Simulation summary

At the r2SCAN meta-GGA level, Ru (Fm-3m) (in uniaxial strain normal to (110), lateral lattice held) (remark: run without spin, though a magnetic state lies lower at the highest stress; past the first instability in r2SCAN) shows a true stress at 6% elongation of 29.2 GPa, a true stress at 9% elongation of 38.6 GPa, a true stress at 12% elongation of 45.3 GPa, a true stress at 15% elongation of 49.8 GPa, a true stress at 18% elongation of 52.5 GPa and a true stress at 21% elongation of 53.7 GPa. At the DD-PBE0 on HSE06 geometries level, the Si_N-Si_N complex in β-silicon nitride (P63/m) (charge +1, spin 1/2, on the N site with 3 Si at a mean 1.73 Å and the N site with 3 Si at a mean 1.73 Å, about C3 symmetry, nucleus: N with 3 Si at 1.72 to 1.74 Å, 3.15 Å from the atom with the most spin, mean of 6 alike) (remark: this charge is never the stable one) shows a ¹⁴N Fermi contact hyperfine constant of 1.86 MHz, a ¹⁴N anisotropic hyperfine constant b (A∥ = a + 2b) of 0.93 MHz, a CQ(¹⁴N) of -2.13 MHz and a site spin magnetisation (Voronoi-cell integration) of 0.016 electrons. According to r2SCAN meta-GGA, an In atom (bonded to 4 O; to 5 O without the defect; 2.35 Å from the defect) at an O vacancy (charge +2; the missing O was bonded to 3 In and 1 Zn; nearest metals In at 2.3 Å, In at 2.4 Å, In at 2.7 Å, Zn at 2.8 Å and Zn at 3.2 Å) in amorphous In-Zn-O with In:Zn = 1:5 (remark: not checked against measurements; a learned potential made the glass; without the cell's charged background, about 0.2 eV higher per unit of positive charge; with the core hole its sign may differ) has an In 1s binding energy shift in the initial-state approximation, relative to the In mean in the pristine film of 0.47 eV and a defect-induced initial-state shift in the In 1s binding energy of the same atom of 0.38 eV. According to r2SCAN+rVV10 + transition-state theory with a kT/h prefactor, a near-interfacial As-centered dangling bond (back-bond atoms: 2 Ga) in Al2O3-covered, As-terminated GaAs(001) (0.7 Å into the GaAs from interface 1, the upper As-terminated (001) face of GaAs against Al2O3, total charge 0, reaction: among the atoms of As-H + H2O, a step that breaks As-H and O-H and forms As-As, Al-O and H-H) (remark: one path at one site in one model; a more direct path may be much lower; not checked against measurements) has a base-10 logarithm of the zero-point-corrected forward rate in s⁻¹ at 125 °C of 10.7, a base-10 logarithm of the zero-point-corrected forward rate in s⁻¹ at 400 °C of 11.8, a log10 of the reverse-reaction rate per second with zero-point vibrational energy correction, 125 °C of 0.6 and a log10 of the reverse-reaction rate per second with zero-point vibrational energy correction, 400 °C of 5.9. According to r2SCAN-D4/SMD//B3LYP-D4 with no outer waters, the aqueous conversion of [Zr(C5H7O2)2(OH)2] (distorted octahedral, singlet, ligand bound by 4 carbonyl O) to [Zr(C5H7O2)2(OH)2(H2O)] (pentagonal bipyramidal, singlet, ligand bound by 4 carbonyl O) (balanced by liquid water; ligand, in any protonation state: acetylacetonate) (remark: not checked against measurements) has a standard Gibbs free energy change at 25 °C of 15.6 kJ/mol. According to r2SCAN meta-GGA, Be migration by the vacancy mechanism in TiSi2 (Cmcm) (on Si's site, paired with a vacancy of Si, axes a < c < b) (remark: this method missed its lab check) has an extrinsic diffusion activation energy (fixed vacancy concentration) of 1.43 eV. According to harmonic transition-state theory on optB88-vdW//rev-vdW-DF2, the reaction of adsorbed Ti(CH3)Cl3 with adsorbed Al to form adsorbed Ti(CH3)Cl2 and adsorbed AlCl on the Al-terminated (110) facet of Al3Ti (remark: the same calculation in rev-vdW-DF2 missed its lab check on barriers) has a lg(kf/s⁻¹) at 200 °C, site-normalised, unit coverages of 5.6, a lg(kf/s⁻¹) at 300 °C, site-normalised, unit coverages of 6.9, a lg(kf/s⁻¹) at 400 °C, site-normalised, unit coverages of 7.9 and a log10 of the reverse rate constant in s⁻¹ at 300 °C, per site at unit coverages of 6.8. At the ωB97M-V/C-PCM//B3LYP-D4 level, neutral hydrolysis in water of the Si–C linkage in SiF3–CH2Cl (cluster model of a low-k film as made or after plasma exposure) (extra explicit H2O: 3, medium: pure water, mechanism: associative) (remark: this method missed its lab check; the change with temperature is unreliable) shows a log10 of the Eyring rate constant per bond (s⁻¹) in pure water at 80 °C of -9.2 and a log10 of the Eyring rate constant per bond (s⁻¹) in pure water at 160 °C of -6.7. According to rev-vdW-DF2, adsorbed Ni(CH2CHCH2)2 on NiSi(111) (mixed Ni/Si termination, Ni precoverage 7.8 nm⁻²) (surface cell area 1.16 nm²) (remark: this method missed its lab check on clean surfaces; an adsorbed state may be short-lived; it binds differently on the clean surface) has a change in adsorbate binding energy from the clean surface (positive = weakened, negative = strengthened) of -0.73 eV. At the ωB97M-V/SMD//B3LYP-D4 level, the first intermediate in the aqueous cleavage of the Si-N bond of Si(NH2)3-NH2 (a cluster model of silicon nitride) by water (6 further explicit waters, in pure water, associative path; at this point: adduct) shows a WBI of the Si–N bond to the leaving group of 0.75, an IAO atomic charge at the Si centre of 1.72 e, an IAO charge q(N) of the leaving atom of -1.00 e and a Wiberg bond index (WBI) for the new Si-O bond of 0.68. At the r2SCAN meta-GGA level, an O atom (bonded to 4 In; 3.49 Å from the defect) at interstitial H (charge -1; as a hydroxyl; nearest metals Zn at 2.4 Å, Zn at 2.6 Å, In at 2.7 Å, In at 2.8 Å and In at 2.8 Å) in amorphous In-Zn-O with In:Zn = 2:1 (remark: such values missed their lab check; a learned potential made the glass; it may ionize in a larger cell; metals trap two of the electrons, and in HSE06 such forms are almost never as stable as charge +1) shows an oxygen-17 quadrupolar coupling C_Q of 1.90 MHz and a quadrupole asymmetry parameter η of 0.84. According to LC-ωPBE-D3(BJ)/SMD//B3LYP-D4, Si-H cleavage, SiH(GeH3)2-H cluster for SiGe, water assisted by NH3, aqueous (1 M etchant, 3 more waters treated explicitly, associative channel) (remark: this method missed its lab check; rough, as its top isn't a saddle) has a ΔG‡ at 25 °C (maximum rise in G from the reactants or any prior minimum) of 102.6 kJ/mol and a log10 of the reaction rate per bond in 1/s from the Eyring equation at 25 °C with 1 M etchant of -5.2.